CdO [P6_3/mmc, No. 194] | r²SCAN | rms displacement at 298 K (Cd, c): 0.083 Å | rms displacement at 298 K (Cd, perpendicular to c): 0.101 Å | rms displacement at 298 K (O, c): 0.094 Å | rms displacement at 298 K (O, perpendicular to c): 0.103 Å
ordered Mg0.5Zn0.5S [I-42d, No. 122] | r²SCAN | rms displacement at 298 K (Mg, c): 0.108 Å | rms displacement at 298 K (Mg, perpendicular to c): 0.106 Å | rms displacement at 298 K (Zn, c): 0.105 Å | rms displacement at 298 K (Zn, perpendicular to c): 0.108 Å | rms displacement at 298 K (S, c): 0.097 Å | rms displacement at 298 K (S, perpendicular to c): 0.097 Å
MgKSb [P4/nmm, No. 129] | r2SCAN+rVV10 | rms displacement at 298 K (K, c): 0.143 Å | rms displacement at 298 K (K, perpendicular to c): 0.146 Å | rms displacement at 298 K (Mg, c): 0.124 Å | rms displacement at 298 K (Mg, perpendicular to c): 0.111 Å | rms displacement at 298 K (Sb, c): 0.113 Å | rms displacement at 298 K (Sb, perpendicular to c): 0.104 Å
PdNi7Si8 [P-1, No. 2] | r²SCAN | rms displacement at 298 K (Si, a): 0.072 Å | rms displacement at 298 K (Si, b): 0.072 Å | rms displacement at 298 K (Si, c): 0.070 Å
Ag2CdGeS4 [Pna21] | r²SCAN | rms displacement at 298 K (Ge, a): 0.106 Å | rms displacement at 298 K (Ge, b): 0.108 Å | rms displacement at 298 K (Ge, c): 0.105 Å | rms displacement at 298 K (S, a): 0.135 Å | rms displacement at 298 K (S, b): 0.128 Å | rms displacement at 298 K (S, c): 0.126 Å
SiPN3 [Cc, No. 9] | r²SCAN | rms displacement at 298 K (N, a): 0.069 Å | rms displacement at 298 K (N, b): 0.066 Å | rms displacement at 298 K (N, c): 0.067 Å
CuLu3O6 [P-1, No. 2] | r²SCAN | rms displacement at 298 K (Lu, a): 0.060 Å | rms displacement at 298 K (Lu, b): 0.072 Å | rms displacement at 298 K (Lu, c): 0.082 Å | rms displacement at 298 K (Cu, a): 0.067 Å | rms displacement at 298 K (Cu, b): 0.058 Å | rms displacement at 298 K (Cu, c): 0.058 Å
ZrS2 [R-3m, No. 166] | r2SCAN+rVV10 | rms displacement at 298 K (Zr, c): 0.153 Å | rms displacement at 298 K (Zr, perpendicular to c): 0.082 Å | rms displacement at 298 K (S, c): 0.115 Å | rms displacement at 298 K (S, perpendicular to c): 0.096 Å
Au3FeO6 [C2/m, No. 12] | r2SCAN+U | rms displacement at 298 K (O, a): 0.097 Å | rms displacement at 298 K (O, b): 0.072 Å | rms displacement at 298 K (O, c): 0.103 Å
Al2BaSe2S2 [Cccm, No. 66] | r2SCAN+rVV10 | rms displacement at 298 K (Se, a): 0.098 Å | rms displacement at 298 K (Se, b): 0.127 Å | rms displacement at 298 K (Se, c): 0.100 Å | rms displacement at 298 K (S, a): 0.100 Å | rms displacement at 298 K (S, b): 0.103 Å | rms displacement at 298 K (S, c): 0.122 Å
BiGdO4 [P2_1/c, No. 14] | r²SCAN | rms displacement at 298 K (O, a): 0.091 Å | rms displacement at 298 K (O, b): 0.086 Å | rms displacement at 298 K (O, c): 0.086 Å
IrSiTe [P2_1/c, No. 14] | r²SCAN | rms displacement at 298 K (Te, a): 0.060 Å | rms displacement at 298 K (Te, b): 0.058 Å | rms displacement at 298 K (Te, c): 0.060 Å